Calculated properties

When Co₂NiAg (space group P2₁/m, No. 11) is calculated with DFT-PBEsol, the mean bond length between the Ag site and its 12 nearest neighbours is 2.609 Å.
When MnAg10 (space group C2/m) is calculated with DFT-PBEsol, the mean bond length between the Ag site and its 12 nearest neighbours is 2.856 Å.